First-principles data

hydrogenated amorphous silicon carbide (SiC:H) with 42% H (modelled as Si40C44H60), reaction Si-Si + HCl → Si-Cl + H-Si of one molecule with one Si-Si bond, at one 2.39 Å bond picked as typical, with the attacked Si bonded to 1 H, 2 C and 1 Si, and the leaving Si to 2 C and 2 Si at angles of 95°, 115° and 130° to the bond, in the product / r2SCAN+rVV10 (remark: the glass is a bond-switching model) / separation between the attacked Si and the departing Si: 4.20 Å / interatomic distance from the attacked Si center to the Cl of the reacting molecule: 2.05 Å / Cl(molecule)–H(transferred) distance: 2.41 Å / Si···H distance (leaving atom to transferred atom): 1.49 Å
amorphous In-Ga-Zn oxide (In:Ga:Zn = 1:4:1), Ga atom (bonded to 5 O; 3.94 Å from the defect) at interstitial H (charge -1; as H on metal; nearest metals In at 1.9 Å, In at 2.0 Å, Zn at 2.8 Å, In at 2.9 Å and Ga at 3.2 Å) / r²SCAN (remark: such values missed their lab check; a learned potential made the glass; usually not the lowest form at this charge) / ⁷¹Ga quadrupole coupling constant (C_Q): 15.4 MHz / EFG asymmetry parameter η: 0.59